1. AlMe3 adsorbed on GaAs(100)-(2×2), ending in As dimers with one H each, coverage 0.78 per nm², intact: r²SCAN+rVV10 shortest interfacial Al-As bond, adsorbate Al to substrate As 2.67 Å, largest Al-C bond length change upon adsorption 0.032 Å